wurtzite Al0.67Sc0.33N(0001) film sandwiched between Ti-terminated TiN(111) electrodes under short-circuit conditions, 8 cation planes thick, ordered alloy with zigzag chains of the rarer cation, rock-salt TiN strained to fit the film, abrupt single-domain model, with 1/3 N removed and 1/3 O added for each outermost cation at its top interface, polarized away from the top interface, planes counted from the interface that the polarization points away from / r2SCAN+rVV10 (remark: not checked against measurements; the electrode is strained by up to 5.6%) / density of states at the Fermi level in cation plane 1: 0.065 per eV per cation / density of states at the Fermi level in cation plane 2: 0.0037 per eV per cation / density of states at the Fermi level in cation plane 3: 0.00046 per eV per cation / density of states at the Fermi level in cation plane 4: 7.7e-05 per eV per cation / density of states at the Fermi level in cation plane 5: 0.00018 per eV per cation / density of states at the Fermi level in cation plane 6: 0.00090 per eV per cation
short-circuited Ru(0001)/Hf0.5Zr0.5O2(111)/Ru(0001) capacitor with a polar Pca2_1 film, 6 cation planes thick, ordered alloy, hcp Ru strained to fit the film, abrupt single-domain model, polarization counted from cubic fluorite, with Mo in place of all the outermost cations and 1 O added for each outermost cation at its top interface, polarized away from the top interface, planes counted from the interface that the polarization points away from / r2SCAN+rVV10 (remark: not checked against measurements) / density of states at the Fermi level in cation plane 1: 0.51 per eV per cation / density of states at the Fermi level in cation plane 2: 0.013 per eV per cation / density of states at the Fermi level in cation plane 3: 0.00042 per eV per cation / density of states at the Fermi level in cation plane 4: 0.00029 per eV per cation / density of states at the Fermi level in cation plane 5: 0.0050 per eV per cation / density of states at the Fermi level in cation plane 6: 0.11 per eV per cation
a shorted capacitor of polar (Pca21) HfO2 (111) between Ru(0001) electrodes, 6 cation planes thick, hcp Ru strained to fit the film, abrupt single-domain model, polarization counted from cubic fluorite, polarized from bottom to top, with one O vacancy just under cation plane 3 from the bottom (by its place in the cubic fluorite), on a site that is fourfold in the bulk, one per 45 Å², neutral cell, planes counted from the interface that the polarization points away from / r2SCAN+rVV10 (remark: not checked against measurements) / density of states at the Fermi level in cation plane 1: 0.11 per eV per cation / density of states at the Fermi level in cation plane 2: 0.068 per eV per cation / density of states at the Fermi level in cation plane 3: 0.23 per eV per cation / density of states at the Fermi level in cation plane 4: 0.0065 per eV per cation / density of states at the Fermi level in cation plane 5: 0.0067 per eV per cation / density of states at the Fermi level in cation plane 6: 0.14 per eV per cation
wurtzite ZnO(0001) sandwiched between short-circuited Mo-terminated MoN(0001) electrodes, 8 cation planes thick, NiAs-type MoN strained to fit the film, single domain, planes counted from the interface that the polarization points away from / r2SCAN+rVV10 (remark: not checked against measurements; an interface reacted) / density of states at the Fermi level in cation plane 1: 0.048 per eV per cation / density of states at the Fermi level in cation plane 2: 0.0051 per eV per cation / density of states at the Fermi level in cation plane 3: 0.0015 per eV per cation / density of states at the Fermi level in cation plane 4: 0.0036 per eV per cation / density of states at the Fermi level in cation plane 5: 0.0074 per eV per cation / density of states at the Fermi level in cation plane 6: 0.011 per eV per cation
a shorted capacitor of polar (Pca21) Hf0.5Zr0.5O2 (001) between Hf(0001) electrodes, 8 cation planes thick, ordered alloy, hcp Hf strained to fit the film, abrupt single-domain model, polarization counted from cubic fluorite, polarized from bottom to top, with one O moved from the film's outermost layer into the electrode at the top interface, one per 79 Å², neutral cell, planes counted from the interface that the polarization points away from / r2SCAN+rVV10 (remark: not checked against measurements; the electrode is strained by up to 5.1%) / density of states at the Fermi level in cation plane 1: 0.083 per eV per cation / density of states at the Fermi level in cation plane 2: 0.0044 per eV per cation / density of states at the Fermi level in cation plane 3: 0.00052 per eV per cation / density of states at the Fermi level in cation plane 4: 7.2e-05 per eV per cation / density of states at the Fermi level in cation plane 5: 0.00027 per eV per cation / density of states at the Fermi level in cation plane 6: 0.0027 per eV per cation
T-phase (P4mm) PbZr0.5Ti0.5O3 (001) layer between two grounded Ir (001) contacts, 17 cation planes thick, ending in PbO, ordered alloy, fcc Ir strained to fit the film, abrupt single-domain model, planes counted from the interface that the polarization points away from / r2SCAN+rVV10 (remark: not checked against measurements) / density of states at the Fermi level in cation plane 1: 0.13 per eV per cation / density of states at the Fermi level in cation plane 2: 0.017 per eV per cation / density of states at the Fermi level in cation plane 3: 0.0057 per eV per cation / density of states at the Fermi level in cation plane 4: 0.00061 per eV per cation / density of states at the Fermi level in cation plane 5: 0.00028 per eV per cation / density of states at the Fermi level in cation plane 6: 1.7e-05 per eV per cation
PbTiO3(001) thin-film capacitor (polar tetragonal P4mm phase) with Ru-terminated RuAl(001) electrodes at zero bias (short circuit), 16 cation planes thick, ending in TiO2 below and PbO above, CsCl-type RuAl strained to fit the film, abrupt single-domain model, polarized toward the top interface, planes counted from the interface that the polarization points away from / r2SCAN+rVV10 (remark: not checked against measurements; the electrode is strained by up to 8.0%) / density of states at the Fermi level in cation plane 1: 0.12 per eV per cation / density of states at the Fermi level in cation plane 2: 0.0051 per eV per cation / density of states at the Fermi level in cation plane 3: 0.0017 per eV per cation / density of states at the Fermi level in cation plane 4: 8.9e-05 per eV per cation / density of states at the Fermi level in cation plane 5: 3.9e-05 per eV per cation / density of states at the Fermi level in cation plane 6: 1.1e-06 per eV per cation
shorted FeCAP made of (001)-oriented Pca21 Hf0.5Zr0.5O2 and (111)-oriented, tantalum-terminated TaC electrodes, 8 cation planes thick, ordered alloy, rock-salt TaC strained to fit the film, abrupt single-domain model, polarization counted from cubic fluorite, polarized from bottom to top, with one O moved from the film's outermost layer into the electrode at the top interface, one per 79 Å², neutral cell, planes counted from the interface that the polarization points away from / r2SCAN+rVV10 (remark: not checked against measurements; an electrode reconstructed; the defect may be spread over several sites) / density of states at the Fermi level in cation plane 1: 0.19 per eV per cation / density of states at the Fermi level in cation plane 2: 0.013 per eV per cation / density of states at the Fermi level in cation plane 3: 0.00084 per eV per cation / density of states at the Fermi level in cation plane 4: 7.7e-05 per eV per cation / density of states at the Fermi level in cation plane 5: 3.8e-05 per eV per cation / density of states at the Fermi level in cation plane 6: 0.00046 per eV per cation
a shorted capacitor of wurtzite Al0.67Sc0.33N (0001) between Pt(111) electrodes, 8 cation planes thick, ordered alloy with zigzag chains of the rarer cation, fcc Pt strained to fit the film, abrupt single-domain model, polarized from bottom to top, with one added N atom in the layer of cation plane 7 from the bottom, one per 55 Å², neutral cell, planes counted from the interface that the polarization points away from / r2SCAN+rVV10 (remark: not checked against measurements) / density of states at the Fermi level in cation plane 1: 0.022 per eV per cation / density of states at the Fermi level in cation plane 2: 0.0027 per eV per cation / density of states at the Fermi level in cation plane 3: 0.00041 per eV per cation / density of states at the Fermi level in cation plane 4: 0.0014 per eV per cation / density of states at the Fermi level in cation plane 5: 0.0024 per eV per cation / density of states at the Fermi level in cation plane 6: 0.027 per eV per cation
T-phase (P4mm) PbTiO3 (001) layer between two grounded Fe (001) contacts, 17 cation planes thick, ending in TiO2, bcc Fe strained to fit the film, abrupt single-domain model, planes counted from the interface that the polarization points away from / r2SCAN+rVV10 (remark: not checked against measurements) / density of states at the Fermi level in cation plane 1: 0.12 per eV per cation / density of states at the Fermi level in cation plane 2: 0.0055 per eV per cation / density of states at the Fermi level in cation plane 3: 0.0088 per eV per cation / density of states at the Fermi level in cation plane 4: 0.00030 per eV per cation / density of states at the Fermi level in cation plane 5: 0.011 per eV per cation / density of states at the Fermi level in cation plane 6: 0.00035 per eV per cation
wurtzite AlN(0001) sandwiched between short-circuited Ru(0001) electrodes, 8 cation planes thick, hcp Ru strained to fit the film, abrupt single-domain model, with 1/3 N added for each outermost cation at its top interface, polarized away from the top interface, planes counted from the interface that the polarization points away from / r2SCAN+rVV10 (remark: not checked against measurements) / density of states at the Fermi level in cation plane 1: 0.0081 per eV per cation / density of states at the Fermi level in cation plane 2: 0.00058 per eV per cation / density of states at the Fermi level in cation plane 3: 6.3e-05 per eV per cation / density of states at the Fermi level in cation plane 4: 1.2e-05 per eV per cation / density of states at the Fermi level in cation plane 5: 3.6e-05 per eV per cation / density of states at the Fermi level in cation plane 6: 0.00033 per eV per cation
short-circuited W(110)/Hf0.5Zr0.5O2(001)/W(110) capacitor with a polar Pca2_1 film, 8 cation planes thick, ordered alloy, bcc W strained to fit the film, single domain, polarization counted from cubic fluorite, with Sn in place of all the outermost cations at its top interface, polarized toward the top interface, planes counted from the interface that the polarization points away from / r2SCAN+rVV10 (remark: not checked against measurements; an interface reacted) / density of states at the Fermi level in cation plane 1: 0.10 per eV per cation / density of states at the Fermi level in cation plane 2: 0.0053 per eV per cation / density of states at the Fermi level in cation plane 3: 0.00026 per eV per cation / density of states at the Fermi level in cation plane 4: 2.5e-05 per eV per cation / density of states at the Fermi level in cation plane 5: 0.00013 per eV per cation / density of states at the Fermi level in cation plane 6: 0.0019 per eV per cation